formula & system & method & result \\
\hline
gas-phase formation of TiClF$_3$ and SiCl$_3$F from TiF$_4$ and SiCl$_4$ via ligand exchange & - & ωB97X-D3(BJ) & first reactant's reacting Ti–F bond length 1.74 Å; Mayer bond order of the reacting Ti-F bond in the first reactant 0.98; q$_{Hirshfeld}$(Ti) in the first reactant 0.84 e; separation between the Si and Cl atoms of the second reactant's reacting bond 2.02 Å; Mayer bond order in reactant 2 of the Si–Cl bond involved in the reaction 1.25; Hirshfeld atomic charge q(Si) in the second reactant 0.34 e \\
the gas-phase protolysis TiF4 + N2H4 → Ti(NH2NH)F3 + HF & - & ωB97X-D3(BJ) & first reactant's reacting Ti–F bond length 1.74 Å; Mayer bond order of the reacting Ti-F bond in the first reactant 0.98; q$_{Hirshfeld}$(Ti) in the first reactant 0.84 e; separation between the H and N atoms of the second reactant's reacting bond 1.02 Å; Mayer bond order in reactant 2 of the H–N bond involved in the reaction 0.99 \\
transition state for the gas-phase ligand-exchange reaction WF$_6$ + TiCl$_4$ → WClF$_5$ + TiCl$_3$F & step 2 of 2 on the singlet surface & ωB97X-D3(BJ) & Ti–F distance (bond formed in the reaction) 2.02 Å; Mayer bond order (MBO) of the Ti–F bond created during the reaction 0.38 \\
silyl-transfer reaction TiF$_4$ + Si$_2$Cl$_6$ → Ti(SiCl$_3$)F$_3$ + SiCl$_3$F in the gas phase & - & ωB97X-D3(BJ) & first reactant's reacting Ti–F bond length 1.74 Å; Mayer bond order of the reacting Ti-F bond in the first reactant 0.98; q$_{Hirshfeld}$(Ti) in the first reactant 0.84 e; r_Si–Si (reacting bond, reactant 2) 2.31 Å; Mayer bond index of the reacting Si–Si bond of the second reactant 0.90; q$_{Hirshfeld}$(Si) at the reaction site in reactant 2 0.24 e \\
entrance-channel complex of the gas-phase TiF$_4$ + H → TiF$_3$ + HF abstraction & doublet state & ωB97X-D3(BJ) & Ti–F distance (bond broken in the reaction) 1.74 Å; Ti-F MBO (bond broken on reaction) 0.98; H–F distance (bond formed in the reaction) 3.32 Å; Mayer bond order (MBO) of the H–F bond created during the reaction 0.00 \\
gaseous TiF4 & - & PBE0-D3(BJ) & interatomic distance between the central titanium atom and the fluorine atom of the ligand 1.741 Å; IAO atomic charge at the Ti center 1.79 e; central-atom Ti charge from Bader charge analysis 2.48 e \\
intermediate in the gas-phase exchange of ligands between TiF$_4$ and AlH(CH$_3$)$_2$ to give TiHF$_3$ and Al(CH$_3$)$_2$F & singlet state, old and new bonds both present & ωB97X-D3(BJ) & Ti–F distance (bond broken in the reaction) 2.01 Å; Ti-F MBO (bond broken on reaction) 0.38; Al–H distance (bond broken in the reaction) 1.77 Å; Al-H MBO (bond broken on reaction) 0.37; Ti–H distance (bond formed in the reaction) 1.80 Å; Mayer bond order (MBO) of the Ti–H bond created during the reaction 0.60 \\